According to SCAN0, K2BaSnI6 (#146) (under 1 GPa pressure) has a calculated band gap Eg of 4.5 eV. Experimentally, unstrained GeSe (orthorhombic, Pnma) has a band gap of 1.16 eV. At the DFT-r2SCAN level, GeSe (#194) (-1.2% biaxial strain parallel to (10-10)) shows a calculated band gap Eg of 0.0 eV. At the DFT-HSE06 level, Pb2Zn2S3Te (#38) shows a calculated band gap Eg of 1.0 eV. According to EAM (force field), Mg2Cu (#225) (in the Mg2Ni lattice) has a bulk modulus K of 40 GPa. At the DFT-PBEsol level, Pt5PdCo6 (#71) (+2.4% biaxial strain parallel to (001)) shows a V/N of 13 A^3/atom. At the DFT-r2SCAN level, Nb2IrAl5 (#12) shows an enthalpy of formation of -0.3 eV per atom. At the DFT-PBEsol level, AgIn5 (#140) (remark: without LO-TO splitting) shows a highest optical phonon frequency at Γ of 139 cm^-1. According to DFT-HSE06, CaInI3 (#160) has a calculated Eg (direct) of 4.261 eV, an arithmetic mean of the Voigt and Reuss shear moduli of 6.23 GPa, a Hill-averaged Young's modulus of 16.12 GPa, a second-order elastic constant C11 of 21.64 GPa, a second-order elastic constant C12 of 8.60 GPa and a second-order elastic constant C13 of 9.53 GPa. According to DFT-r2SCAN, Ta2WGe2 (#127) (+3% biaxial strain parallel to (001)) has a V/N of 16 A^3/atom. At the r²SCAN+rVV10 level, BF2 (Fm-3m) (remark: doubtful: two programs disagree under rev-vdW-DF2) shows an a-axis lattice constant of 4.769 angstrom. At the PET-OMAD-S (machine-learned potential) level, Si3Se4 (#12) shows an enthalpy of formation of -0.2 eV per atom. At the rev-vdW-DF2 level, HgGeS (P3m1) shows a V/N of 26 A^3/atom.